Crystal  System  Functional  Remark  Solution energy relative to bulk Na [eV]  E_sol (ref. free Na atom) [eV]
an extra Na atom in amorphous GeS2  charge +1, Fermi level at mid-gap, mean over cells' lowest sites  r2SCAN+rVV10 on r2SCAN geometries  not checked against measurements; a learned potential made the glass; the guest binds to a flaw of the glass in some cells; the glass settled further in some cells  -1.94  -3.08